Simulation summary

crystal & symmetry & system & theory & remark & result \\
\hline
MoN & Pnma & Cl bound to the N vacancy, Cl next to 6 Mo and 7 N & r²SCAN+rVV10 on rescaled r²SCAN geometries & not checked against measurements; the small cell strains the interstitial, raising its energy & binding energy E$_{b}$ between the vacancy and the Cl interstitial (zero-point vibrations omitted, positive if binding is favourable) 4.34 eV; E$_{b}$(Cl–vacancy) for interstitial Cl (positive = bound, incl. r²SCAN ZPE) 4.33 eV \\
InGaZnO$_{4}$ & P2/m & pair made of a Ga vacancy and Zn-site Al, with its cations ordered, net spin 1 μB at charge -1 and 0 μB at charge -2 & DD-r²SCAN + one-dimensional multiphonon theory with HSE06 coupling & one charge is never the lowest (negative U); the same atoms are lower as another defect; from an extrapolated curve; such values missed their lab check badly, and real capture can be far faster & hole trapping cross-section at 300 K, direct multiphonon mechanism, trap charge -2 before capture 8.8e-17 cm² \\
gaseous AlMe(dmae) & - & name: (2-dimethylaminoethoxo)(methyl)aluminium & G0W0@ωB97X-D3(BJ)//ωB97X-D3(BJ) & not checked against measurements & binding energy of occupied level 1 counted down from the HOMO, degenerate levels counted once 6.3 eV; binding energy of occupied level 2 counted down from the HOMO, degenerate levels counted once 9.4 eV; binding energy of occupied level 3 counted down from the HOMO, degenerate levels counted once 9.7 eV; binding energy of occupied level 4 counted down from the HOMO, degenerate levels counted once 10.1 eV; binding energy of occupied level 5 counted down from the HOMO, degenerate levels counted once 10.4 eV; binding energy of occupied level 6 counted down from the HOMO, degenerate levels counted once 10.6 eV \\
Ag & Fm-3m & calcium on a silver site at a coherent twin boundary (CTB) on (111) & PBEsol on rescaled r²SCAN geometries (VASP) & not checked against measurements & segregation energy at the site closest to the fault plane (negative = bound) -0.019 eV \\
a-In–Ga–Zn–O with cation ratio In:Ga:Zn = 3:2:1 & - & O atom (bonded to 1 In and 2 Ga; to 2 In and 2 Ga without the defect; 2.40 Å from the defect) at an O vacancy (charge +2; the missing O was bonded to 3 In and 1 Ga; nearest metals In at 2.3 Å, In at 2.4 Å, Ga at 2.4 Å, In at 2.5 Å and Ga at 3.7 Å) & DFT-r2SCAN & not checked against measurements; a learned potential made the glass; without the cell's charged background, about 0.2 eV higher per unit of positive charge; with the core hole its sign may differ & O 1s XPS binding energy shift (initial-state approximation) referenced to the mean of all O sites in the defect-free film 0.83 eV; initial-state O 1s core-level binding energy shift relative to the same atom in the defect-free structure 0.49 eV \\
amorphous In-Ga oxide (In:Ga = 1:2) & - & O atom (neighbours Ga at 1.86 Å (which has 4 O), In at 2.09 Å (5 O), Ga at 2.12 Å (5 O), In at 2.26 Å (6 O)), defect-free, quenched sample 4, 1 eV broadening, energy scale calibrated to ZnO's measured peak & LAK with a full core hole on r²SCAN geometries & not checked against measurements; a learned potential made the glass & O K-edge absorption intensity at the top of peak 1 of 4 (as a cross section) 1.00 Mb; σ$_{abs}$ at O K-edge peak 2 of 4 0.80 Mb; maximum cross-section of the 3rd of 4 peaks in the O K-edge absorption spectrum 0.89 Mb; absolute height of the 4th of 4 oxygen K-edge XAS peaks 0.36 Mb \\
iron cluster (n = 6) on a monolayer MoTe$_{2}$ support & - & lowest form found, unreacted with the surface & DFT-PBEsol & the same calculation in r2SCAN+rVV10 missed its lab check; a larger cell may hold a lower, longer shape & formation energy per atom relative to the bulk metal 2.04 eV; energy released per atom on forming the adsorbed cluster from free gas-phase atoms (positive if exothermic) 3.62 eV \\
Ti(CH3)Cp2 adsorbed on Si/Ti-terminated Ti5Si3(0001) & - & - & r²SCAN+rVV10//rev-vdW-DF2 & the same calculation in rev-vdW-DF2 missed its lab check; run without spin, with rev-vdW-DF2's change with spin added; the program warned about an electronic state; an adsorbate's ring lies on the surface, and has nearly left its metal; some starts fell apart, so it may be short-lived & E$_{f}$ [reference phases: Ti(s), CH$_{4}$(g), H$_{2}$(g)] 8.51 eV \\